GGA-PBE run on germanium diselenide (GeSe₂), atomically thin sheet, on the lattice of GeS2 finished: electron affinity = 3.89 eV
PW91 run on Mo₂Te₃S, atomically thin sheet (remark: doubtful) finished: electron affinity = 3.73 eV